At the WC level, rhombohedral YPd₄Cu₂In (space group R3̄m) (remark: doubtful) shows a density of states N(E) averaged over approximately EF ± 0.2 eV of 0.455 states/eV per atom.
According to HSE06 hybrid DFT, double perovskite LiLa₂TaO₆ (under 12 GPa) has an average volume per atom of 11.8 Å3/atom.